DFT results

GGA-PBE predicts that ordered Sr₀.₅Ca₀.₅SnO₃ (space group No. 123) has a formation energy from the elements of -2.2 eV/atom.
PBE+D3(BJ) gives CuGaS2 (space group P4/mmm) (on the lattice of CuGaSe2) a theoretical electronic band gap of 0.0 eV. Experiment gives unstrained CuGaS2 (chalcopyrite, I-42d) a band gap of 2.43 eV (direct).
r²SCAN gives indium metal (space group No. 229) a DOS near E_F (about ±0.2 eV) of 0.461 states/eV per atom and an average Fermi velocity of 15.04 10⁵ m/s.
vdW-DF-C09 predicts that FeCr₂S₂Se₂ (space group No. 12) (+1.6% (001) biaxial strain) has a theoretical electronic band gap of 0.0 eV.
GGA-PBEsol gives Li2TaSbO6 (space group R3) an electron effective mass m* of 0.70 m_0.
PET-OMat-S (machine-learned potential) predicts that HfZrCo₆B (space group No. 99) (-1.2% (100) biaxial strain) has an average volume per atom of 12 Å³ per atom.
GGA-PBE gives ordered Sn₀.₅Si₀.₅O₂ (space group No. 4) (at p = 1.5 GPa) an average volume per atom of 15 Å³ per atom.
GGA-PBE predicts that Al₄C₂Ge (space group No. 160) (at p = 6 GPa) has an average volume per atom of 14 Å³ per atom.